MACE-MPA-0 (machine-learned potential) predicts that Hg5Se4Te [I-4m2] (+1% [001] uniaxial strain) has a frequency of the lowest Γ-point optical mode (negative values denote imaginary frequencies) of 20.23 cm-1.

DFT (PBEsol) gives SnHfO4 [Cmmm] (+0.8% biaxial strain parallel to (010)) a frequency of the lowest Γ-point optical mode (negative values denote imaginary frequencies) of 115.8 cm-1 and a mean high-frequency relative permittivity of 4.573.